{"formula": "BaSrNH", "sg": "P63mc, No. 186", "case": "in the unit cell of BaCaNH", "xc": "LDA", "computed band gap [eV]": 1.07}
{"formula": "Fe4Ge", "sg": "I4/m, No. 87", "case": "↑↑↓", "xc": "r2SCAN", "density of states within about 0.4 eV of the Fermi level [states/eV per atom]": 0.839, "spin polarisation near the Fermi level [%]": -1.11, "largest spin moment on one atom [μB]": 2.571}
{"formula": "NaAlSiO4", "sg": "I-4, No. 82", "xc": "SevenNet-l3i5 (machine-learned potential)", "remark": "without LO-TO splitting", "highest zone-center phonon [cm⁻¹]": 940}
{"formula": "HfZrSnSe6", "sg": "P3m1", "xc": "MACE-MPA-0 (machine-learned potential)", "remark": "doubtful: it relaxed to a cell whose proportions differ from the given one's by over 8%", "lowest optical phonon at the zone centre (negative if imaginary) [cm⁻¹]": 17.83}
{"formula": "MnNi5", "sg": "Cmmm, No. 65", "xc": "PBEsol", "magnetic moment [μB per atom]": 0.99}
{"formula": "MnSnSe4", "sg": "P2/m", "case": "spins parallel", "xc": "rVV10", "magnetic moment [μB per atom]": 0.48}
{"formula": "Ni6ZnPb", "sg": "P-6m2, No. 187", "xc": "PBEsol", "formation energy [eV per atom]": 0.02}
{"formula": "Hf6CoSe2", "sg": "P-62m, No. 189", "case": "+0.8% [1-100] uniaxial strain", "xc": "r2SCAN", "computed band gap [eV]": 0.00}